DFT results

formula	space group	case	method	remark	result
amorphous-phase Al₃O₃N	-	one He atom, at one cell's lowest site, centred 2.54 Å from the nearest atom of the undisturbed glass, closest contact He to O 2.57 Å	PBE0-D3(BJ) on r2SCAN+rVV10 geometries	not checked against measurements; a learned potential made the glass	incorporation energy relative to the isolated gas species (negative if bound) 0.09 eV
TaSi2	P6222	Pt on Si's site	r2SCAN meta-GGA	not checked against measurements	Pt impurity formation energy, referenced to bulk Pt and bulk Si 0.46 eV